Simulation summary

In the lab, unstrained Cs2LiYCl6 (Fm-3m) shows a density of 3.31 g/cm³. At the DFT (PBE) level, CLYC (Cs2LiYCl6) (-1% (110) biaxial strain) shows a density of 3.232 g/cm³, a mean distance to the nearest neighbour of 2.848 Å, a shortest distance from Y to its first shell of neighbours of 2.641 Å, a longest distance from Y to its first shell of neighbours of 2.643 Å and a strain normal to the (110) plane of 0.757 %.
According to DFT (PBEsol), KAuRe2O8 (I-4, #82) has a mean electron effective mass of 0.69 m_e.